InNb15 (Pm-3m), neutral O in an interstitial position (O_i), 32-site supercell by GGA-PBEsol => density of states within about 0.4 eV of the Fermi energy 0.986 states/eV per atom
Co2Cu3Ti3 (P-62m) by r2SCAN+rVV10 => computed electronic band gap 0.00 eV
Bi2Ga2Sn (I4/mmm), Ge-for-Sn substitution (Ge_Sn), 1/5 substitution by GGA-PBEsol => substitution energy E_sub 0.32 eV
ordered CoTeCl0.5Br0.5 (Pmm2), sheet, number of layers: 2 by r²SCAN => total magnetic moment per atom 0.05 μB/atom